DFT results

formula & symmetry & system & functional & remark & result & experiment \\
\hline
NaAgHgGeSSe3 & P1 & -1% biaxial strain in the (010) plane & r²SCAN & - & min. optical phonon freq. at Γ (imag. as negative) 24.67 cm⁻¹ & - \\
CsZnP & P6$_3$/mmc, #194 & - & MACE-MPA-0 (machine-learned potential) & - & V/N 29.8 Å³ per atom & - \\
Al2AsPSe6Te2 & P1 & - & HSE06 & - & calculated direct band gap 1.315 eV & - \\
ScZr$_3$O & Pm-3m, #221 & - & GGA-PBEsol & - & mean density of states in a window of roughly ±0.2 eV centred on E$_F$ 1.030 states/eV per atom; G$_{Hill}$ 63.40 GPa; isotropic Young's modulus in the Voigt–Reuss–Hill (VRH) scheme 162.7 GPa; elastic modulus C$_{11}$ 195.4 GPa; elastic modulus C$_{12}$ 89.60 GPa; elastic modulus C$_{44}$ 71.55 GPa & - \\
Zn$_2$Hg$_2$SeTe$_3$ & P3m1, #156 & - & Stillinger-Weber (force field) & - & G$_{Hill}$ 17.92 GPa; isotropic Young's modulus in the Voigt–Reuss–Hill (VRH) scheme 47.92 GPa; elastic modulus C$_{11}$ 75.96 GPa; elastic modulus C$_{12}$ 38.18 GPa; elastic modulus C$_{13}$ 34.37 GPa; elastic modulus C$_{33}$ 75.27 GPa & - \\
V$_6$IrCo & Pm-3, #200 & - & GGA-PBEsol & - & mean density of states in a window of roughly ±0.2 eV centred on E$_F$ 0.785 states/eV per atom & - \\
Ta$_2$Sn & P6$_3$/mmc, #194 & - & HSEsol+SOC & - & calculated VBM–CBM gap 0.00 eV & - \\
MnNi$_3$ & R-3m, #166 & - & GGA-PBEsol & - & magnetic moment per atom 1.16 μB/atom & Ni0.75Mn0.25 (Pm-3m): saturation moment per atom = 1.02 μB (atomically ordered) \\
δ-Al$_3$Ni$_2$ & - & [11-20] axis strained uniaxially by -2% & MACE-MPA-0 (machine-learned potential) & - & V/N 13.7 Å³ per atom & - \\
2H-TaSe2 & P63/mmc & +0.8% uniaxial strain along [1-100] & r²SCAN+D3(BJ) & - & average strain perpendicular to the loading direction -0.167 % & - \\
CdMg$_6$S$_7$ & R3m, #160 & - & PET-MAD-S 1.6+D3(BJ) (machine-learned potential) & - & G$_{Hill}$ 19.55 GPa; isotropic Young's modulus in the Voigt–Reuss–Hill (VRH) scheme 52.91 GPa; elastic modulus C$_{11}$ 92.88 GPa; elastic modulus C$_{12}$ 46.30 GPa; elastic modulus C$_{13}$ 40.33 GPa; elastic modulus C$_{33}$ 100.5 GPa & - \\
Ba$_6$TiO$_8$ & Fm-3m, #225 & - & MVS & - & m$_e$* 0.70 m_0 & - \\
Sn$_2$Ge$_2$S$_2$TeSe & Pm, #6 & - & rVV10 & - & formation energy -0.38 eV atom⁻¹ & - \\
K2NaLiCu4Se4 & C2/m & - & GGA-PBEsol & - & bulk modulus B 43 GPa & - \\
Ru$_2$NiAl$_3$ & P-3m1, #164 & - & PET-OMat-S (machine-learned potential) & without LO-TO splitting & ω$_{max}$(Γ) 345 cm⁻¹ & - \\
CdSnTeO$_6$ & P312, #149 & - & HSE06 & - & calculated direct band gap 3.761 eV & - \\